DFT results

| formula | system | method | remark | result |
|---|---|---|---|---|
| a 6-atom Al cluster on bare TiN(111), ending in Ti | lowest form found, unreacted with the surface | r2SCAN+rVV10 | this method missed its lab check; a larger cell may hold a lower, longer shape; the slab's magnetism may be an artefact | E_b/n relative to isolated adatoms (positive = attractive) 0.63 eV; energy to remove one atom from the cluster as an isolated adatom 1.01 eV; energy per atom above the bulk-metal reference -0.71 eV; binding energy per atom relative to free atoms (positive = bound) 4.45 eV; E_4 + E_2 − E_N (adsorbed clusters, N the total number of atoms) 1.67 eV; E_3 + E_3 − E_N (adsorbed clusters, N the total number of atoms) 1.24 eV |
| 4-atom Pt cluster on hydroxylated α-Al2O3(0001), with 15.3 bridging OH per nm² | lowest form found, unreacted with the surface | r2SCAN+rVV10 | this method missed its lab check | E_b/n relative to isolated adatoms (positive = attractive) 1.57 eV; energy to remove one atom from the cluster as an isolated adatom 2.22 eV; energy per atom above the bulk-metal reference 2.56 eV; binding energy per atom relative to free atoms (positive = bound) 3.55 eV; E_2 + E_2 − E_N (adsorbed clusters, N the total number of atoms) 2.65 eV |
| Co_4/TaC(100) (clean surface) | lowest form found, unreacted with the surface | RPBE | the same calculation in r2SCAN+rVV10 missed its lab check | E_b/n relative to isolated adatoms (positive = attractive) 0.83 eV; energy to remove one atom from the cluster as an isolated adatom 1.26 eV; energy per atom above the bulk-metal reference 0.86 eV; binding energy per atom relative to free atoms (positive = bound) 3.49 eV; E_2 + E_2 − E_N (adsorbed clusters, N the total number of atoms) 1.00 eV |
| In_4 cluster on the clean m-HfO2(-111) surface | lowest form found, unreacted with the surface | HSE06+D3(BJ)//r2SCAN+rVV10 | the same calculation in r2SCAN+rVV10 missed its lab check | E_b/n relative to isolated adatoms (positive = attractive) 0.56 eV; binding energy per atom relative to free atoms (positive = bound) 2.00 eV; E_2 + E_2 − E_N (adsorbed clusters, N the total number of atoms) 1.10 eV |
| Al_2 cluster adsorbed on the α-cristobalite SiO2(101) surface at a coverage of 4.9 single silanols/nm² | lowest form found, unreacted with the surface | r2SCAN+rVV10 | this method missed its lab check | E_b/n relative to isolated adatoms (positive = attractive) 0.56 eV; energy to remove one atom from the cluster as an isolated adatom 1.12 eV; energy per atom above the bulk-metal reference 2.46 eV; binding energy per atom relative to free atoms (positive = bound) 1.28 eV |
| a 2-atom Ir cluster on bare ZrN(100) | lowest form found, unreacted with the surface | RPBE | the same calculation in r2SCAN+rVV10 missed its lab check | E_b/n relative to isolated adatoms (positive = attractive) 0.28 eV; energy to remove one atom from the cluster as an isolated adatom 0.57 eV; energy per atom above the bulk-metal reference 1.42 eV; binding energy per atom relative to free atoms (positive = bound) 5.11 eV |
| 5-atom Au cluster on clean Si(100), p(2×2) asymmetric-dimer reconstruction | lowest form found, unreacted with the surface | PBEsol | the same calculation in r2SCAN+rVV10 missed its lab check; may include a change of the surface itself | E_b/n relative to isolated adatoms (positive = attractive) 0.19 eV |
| a 5-atom Ru cluster on monolayer h-BN | lowest form found, unreacted with the surface | rev-vdW-DF2 | the same calculation in r2SCAN+rVV10 missed its lab check | E_b/n relative to isolated adatoms (positive = attractive) 2.78 eV; energy to remove one atom from the cluster as an isolated adatom 4.64 eV; energy per atom above the bulk-metal reference 3.19 eV; binding energy per atom relative to free atoms (positive = bound) 3.97 eV; E_3 + E_2 − E_N (adsorbed clusters, N the total number of atoms) 5.67 eV |
| In_3 cluster on the clean Ta-terminated θ-TaN(0001) surface | lowest form found, unreacted with the surface | RPBE | the same calculation in r2SCAN+rVV10 missed its lab check | E_b/n relative to isolated adatoms (positive = attractive) 0.18 eV; energy to remove one atom from the cluster as an isolated adatom 0.38 eV; binding energy per atom relative to free atoms (positive = bound) 2.83 eV |
| 3-atom Ti cluster on the Ir(111) surface | lowest form found, unreacted with the surface | r2SCAN+rVV10 | this method missed its lab check | E_b/n relative to isolated adatoms (positive = attractive) -0.32 eV; energy to remove one atom from the cluster as an isolated adatom -0.48 eV; energy per atom above the bulk-metal reference -1.24 eV; binding energy per atom relative to free atoms (positive = bound) 6.12 eV |
| 5-atom Ti cluster on bare β-Mo2N(001) | lowest form found, unreacted with the surface | RPBE | the same calculation in r2SCAN+rVV10 missed its lab check; rests on an intact structure that is metastable against reacting with the surface | E_b/n relative to isolated adatoms (positive = attractive) 0.63 eV; energy to remove one atom from the cluster as an isolated adatom 0.53 eV; energy per atom above the bulk-metal reference 0.34 eV; binding energy per atom relative to free atoms (positive = bound) 4.47 eV; E_3 + E_2 − E_N (adsorbed clusters, N the total number of atoms) 1.21 eV |
| 2-atom Ag cluster on bare NiSi(010), in the setting Pnma, whose b is the shortest axis | lowest form found, including any reaction with the surface | RPBE | the same calculation in r2SCAN+rVV10 missed its lab check; may include a change of the surface itself; it reacts with the surface, and a lower structure may well be missing; the thin slab distorts; the surface is metastable, as it has a lower form | E_b/n relative to isolated adatoms (positive = attractive) 0.01 eV; energy per atom above the bulk-metal reference -0.17 eV; binding energy per atom relative to free atoms (positive = bound) 2.18 eV |
| adsorbed tantalum cluster of 6 atoms on graphene | lowest form found, unreacted with the surface | r2SCAN+rVV10 | this method missed its lab check | E_b/n relative to isolated adatoms (positive = attractive) 3.50 eV; energy to remove one atom from the cluster as an isolated adatom 4.31 eV; energy per atom above the bulk-metal reference 3.05 eV; binding energy per atom relative to free atoms (positive = bound) 5.25 eV; E_4 + E_2 − E_N (adsorbed clusters, N the total number of atoms) 6.16 eV; E_3 + E_3 − E_N (adsorbed clusters, N the total number of atoms) 5.94 eV |
| a 5-atom Al cluster on Rh(111) | lowest form found, unreacted with the surface | PBEsol | the same calculation in r2SCAN+rVV10 missed its lab check; a larger cell may hold a lower, longer shape | E_b/n relative to isolated adatoms (positive = attractive) 0.18 eV; energy to remove one atom from the cluster as an isolated adatom 0.32 eV; energy per atom above the bulk-metal reference -1.13 eV; binding energy per atom relative to free atoms (positive = bound) 4.94 eV; E_3 + E_2 − E_N (adsorbed clusters, N the total number of atoms) 0.37 eV |
| 4-atom Au cluster on the Ag(111) surface | lowest form found, unreacted with the surface | PBEsol | the same calculation in r2SCAN+rVV10 missed its lab check; a larger cell may hold a lower, longer shape | E_b/n relative to isolated adatoms (positive = attractive) 0.23 eV; energy to remove one atom from the cluster as an isolated adatom 0.37 eV; energy per atom above the bulk-metal reference 0.52 eV; binding energy per atom relative to free atoms (positive = bound) 3.21 eV; E_2 + E_2 − E_N (adsorbed clusters, N the total number of atoms) 0.60 eV |
| Mo_5/TiC(100) (clean surface) | lowest form found, unreacted with the surface | PBEsol | the same calculation in r2SCAN+rVV10 missed its lab check | E_b/n relative to isolated adatoms (positive = attractive) 1.13 eV; energy to remove one atom from the cluster as an isolated adatom 0.73 eV; energy per atom above the bulk-metal reference 1.55 eV; binding energy per atom relative to free atoms (positive = bound) 5.57 eV |
| Mo_3/GaN(10-10) (clean surface) | lowest form found, unreacted with the surface | rev-vdW-DF2 | the same calculation in r2SCAN+rVV10 missed its lab check; rests on an intact structure that is metastable against reacting with the surface | E_b/n relative to isolated adatoms (positive = attractive) 1.13 eV; energy to remove one atom from the cluster as an isolated adatom 1.14 eV; energy per atom above the bulk-metal reference 2.30 eV; binding energy per atom relative to free atoms (positive = bound) 4.46 eV |
| 6-atom Ru cluster on the β-Si3N4(10-10) surface with NH2 and NH groups at 4.5 and 4.5 per nm², respectively | lowest form found, unreacted with the surface | rev-vdW-DF2 | the same calculation in r2SCAN+rVV10 missed its lab check; may include a change of the surface itself; rests on an intact structure that is metastable against reacting with the surface | E_b/n relative to isolated adatoms (positive = attractive) 2.43 eV |
| 5-atom Au cluster on the Cu(100) surface | lowest form found, unreacted with the surface | PBEsol | the same calculation in r2SCAN+rVV10 missed its lab check; a larger cell may hold a lower, longer shape | E_b/n relative to isolated adatoms (positive = attractive) 0.16 eV; energy to remove one atom from the cluster as an isolated adatom 0.25 eV; energy per atom above the bulk-metal reference -0.07 eV; binding energy per atom relative to free atoms (positive = bound) 3.81 eV; E_3 + E_2 − E_N (adsorbed clusters, N the total number of atoms) 0.15 eV |
| Ta_4 cluster on the clean W-terminated WC(0001) surface | lowest form found, unreacted with the surface | PBEsol | the same calculation in r2SCAN+rVV10 missed its lab check | E_b/n relative to isolated adatoms (positive = attractive) 0.80 eV; energy to remove one atom from the cluster as an isolated adatom 1.15 eV; energy per atom above the bulk-metal reference 0.98 eV; binding energy per atom relative to free atoms (positive = bound) 7.96 eV; E_2 + E_2 − E_N (adsorbed clusters, N the total number of atoms) 1.68 eV |
| Sn_4/AlN(10-10) (clean surface) | lowest form found, unreacted with the surface | rev-vdW-DF2 | the same calculation in r2SCAN+rVV10 missed its lab check | E_b/n relative to isolated adatoms (positive = attractive) 0.55 eV; energy to remove one atom from the cluster as an isolated adatom 0.84 eV; E_2 + E_2 − E_N (adsorbed clusters, N the total number of atoms) 1.25 eV |
| 5-atom Ag cluster on the Mo(110) surface | lowest form found, unreacted with the surface | RPBE | the same calculation in r2SCAN+rVV10 missed its lab check | E_b/n relative to isolated adatoms (positive = attractive) 0.05 eV; energy to remove one atom from the cluster as an isolated adatom 0.09 eV; energy per atom above the bulk-metal reference -0.29 eV; binding energy per atom relative to free atoms (positive = bound) 2.31 eV; E_3 + E_2 − E_N (adsorbed clusters, N the total number of atoms) 0.14 eV |
| a 4-atom Ir cluster on Pt(111) | lowest form found, unreacted with the surface | r2SCAN+rVV10 | this method missed its lab check; includes a change of the slab's own moment; the program warned about an electronic state | E_b/n relative to isolated adatoms (positive = attractive) 0.90 eV; energy to remove one atom from the cluster as an isolated adatom 1.41 eV |
| a 2-atom Rh cluster on bare bixbyite In2O3(111) | lowest form found, including any reaction with the surface | r2SCAN+rVV10 | this method missed its lab check; it reacts with the surface, and a lower structure may well be missing | E_b/n relative to isolated adatoms (positive = attractive) 0.60 eV; energy per atom above the bulk-metal reference 2.25 eV; binding energy per atom relative to free atoms (positive = bound) 3.53 eV |
| 2-atom Cu cluster on the unpassivated (001) surface of β-Mo2N-type tetragonal W2N | lowest form found, unreacted with the surface | r2SCAN+rVV10 | this method missed its lab check; the program warned about an electronic state; the slab's magnetism may be an artefact; the surface is metastable, as it has a lower form | E_b/n relative to isolated adatoms (positive = attractive) -0.28 eV; energy to remove one atom from the cluster as an isolated adatom -0.56 eV; energy per atom above the bulk-metal reference 0.52 eV; binding energy per atom relative to free atoms (positive = bound) 3.62 eV |
| Fe_6/ML-MoS2 (ML = monolayer) | lowest form found, unreacted with the surface | rev-vdW-DF2 | the same calculation in r2SCAN+rVV10 missed its lab check | E_b/n relative to isolated adatoms (positive = attractive) 0.96 eV; energy per atom above the bulk-metal reference 1.79 eV; binding energy per atom relative to free atoms (positive = bound) 3.24 eV |
| Cu_4/α-MoO3(010) (clean surface) | lowest form found, unreacted with the surface | rev-vdW-DF2 | the same calculation in r2SCAN+rVV10 missed its lab check; may include a change of the surface itself | E_b/n relative to isolated adatoms (positive = attractive) 0.07 eV; energy to remove one atom from the cluster as an isolated adatom 0.60 eV; energy per atom above the bulk-metal reference 0.81 eV; binding energy per atom relative to free atoms (positive = bound) 2.78 eV; E_2 + E_2 − E_N (adsorbed clusters, N the total number of atoms) 0.00 eV |
| 6-atom Ir nanocluster on a single-layer 1T-PtSe2 nanosheet | lowest form found, unreacted with the surface | HSE06+D3(BJ)//r2SCAN+rVV10 | the same calculation in r2SCAN+rVV10 missed its lab check; rests on an intact structure that is metastable against reacting with the surface; the program warned about an electronic state | E_b/n relative to isolated adatoms (positive = attractive) 1.96 eV; binding energy per atom relative to free atoms (positive = bound) 4.52 eV; E_4 + E_2 − E_N (adsorbed clusters, N the total number of atoms) 3.45 eV |
| 6-atom Mo cluster on the Al(111) surface | lowest form found, unreacted with the surface | RPBE | the same calculation in r2SCAN+rVV10 missed its lab check; rests on an intact structure that is metastable against reacting with the surface | E_b/n relative to isolated adatoms (positive = attractive) 1.53 eV; energy to remove one atom from the cluster as an isolated adatom 2.24 eV; energy per atom above the bulk-metal reference 1.47 eV; binding energy per atom relative to free atoms (positive = bound) 4.18 eV; E_4 + E_2 − E_N (adsorbed clusters, N the total number of atoms) 2.12 eV; E_3 + E_3 − E_N (adsorbed clusters, N the total number of atoms) 1.84 eV |
| a 2-atom Mo cluster on monolayer MoSe2 | lowest form found, unreacted with the surface | rev-vdW-DF2 | the same calculation in r2SCAN+rVV10 missed its lab check; rests on an intact structure that is metastable against reacting with the surface | E_b/n relative to isolated adatoms (positive = attractive) 1.74 eV; energy to remove one atom from the cluster as an isolated adatom 3.48 eV; energy per atom above the bulk-metal reference 3.88 eV; binding energy per atom relative to free atoms (positive = bound) 2.88 eV |
| 6-atom Ni cluster on the W(110) surface | lowest form found, unreacted with the surface | RPBE | the same calculation in r2SCAN+rVV10 missed its lab check | E_b/n relative to isolated adatoms (positive = attractive) 0.17 eV; energy to remove one atom from the cluster as an isolated adatom 0.16 eV; energy per atom above the bulk-metal reference -0.35 eV; binding energy per atom relative to free atoms (positive = bound) 4.48 eV; E_4 + E_2 − E_N (adsorbed clusters, N the total number of atoms) 0.22 eV; E_3 + E_3 − E_N (adsorbed clusters, N the total number of atoms) 0.23 eV |
| 2-atom Co nanocluster on Ru(0001) with O occupying 25% of the hcp hollows in a (2×2) superstructure | lowest form found, unreacted with the surface | RPBE | the same calculation in r2SCAN+rVV10 missed its lab check; rests on an intact structure that is metastable against reacting with the surface | E_b/n relative to isolated adatoms (positive = attractive) 0.25 eV; energy to remove one atom from the cluster as an isolated adatom 0.50 eV; energy per atom above the bulk-metal reference 1.31 eV; binding energy per atom relative to free atoms (positive = bound) 3.05 eV |